{"formula": "bare Cu(111) surface", "case": "surface Cu atom (bonded to 9 Cu, and to N of the adsorbate; 0.2 Å above the adsorbate-free surface's top heavy atom) beside intact adsorbed As(NMe2)3, coverage 1.14 × 10¹⁴ cm⁻²", "xc": "r²SCAN+rVV10", "lower end of the Cu–Cu bond-length range [angstrom]": 2.51, "d_max(Cu–Cu) [angstrom]": 2.62, "surface–adsorbate Cu–N bond length [angstrom]": 2.19}